Calculated properties

According to r2SCAN, the Σ5 (210)[001] symmetric tilt coincidence-site-lattice boundary in CsCl-type RuAl with Co occupying the Ru site (A = 1.19 nm² per solute) (remark: not checked against measurements) has an E$_{seg}$,min (from a substitutional site in bulk RuAl, negative if bound) of -0.27 eV.